* alpha-tantalum hemicarbide, Ge(Ta) defect, 1 out of 18: r2SCAN meta-GGA a 3.098 Å, c 4.975 Å, average bond length at the dopant site (3 nearest neighbors) 2.581 Å, volumetric strain based on volume per atom -0.120 %
* Zr₃NbC₂N₂ (R3̄m, no. 166), Ta(Nb) defect, 1 out of 4: r2SCAN meta-GGA a 3.247 Å, c 31.76 Å, average bond length at the dopant site (6 nearest neighbors) 2.254 Å, volumetric strain based on volume per atom -0.116 %